Calculated properties

Compound; Symmetry; Theory; E_f [eV/atom]
PdPt₅; No. 65; r2SCAN; 0.0
O₃SiSn; No. 148; r2SCAN; -2.3
CaCd₃Ru₂Zn₆; No. 160; PBEsol; -0.1
BiHgLiMg; No. 216; WC; -0.5
P₂PdRb₂; No. 63; rMS-RPBEl; -0.5
AlIr₂Mo; No. 123; MACE-MPA-0 (machine-learned potential); -0.6
CdF₆Ga; No. 148; PET-MAD-S 1.6 (machine-learned potential); -2.3
NbTe (niobium monotelluride); No. 187; MS2; -0.3